bare Rh(111), surface Rh atom (bonded to H and 9 Rh; level with the adsorbate-free surface's top heavy atom) beside the adsorbed product of the step SiH2Cl* → SiH2* + Cl* (earlier: SiH2Cl2 dissociates at its bond to Cl), coverage 1.01 per nm²
functional: r2SCAN+rVV10
remark: the product may have lower forms
bond length Rh-H: 1.88 Å
shortest bond length Rh-Rh: 2.65 Å
longest bond length Rh-Rh: 2.73 Å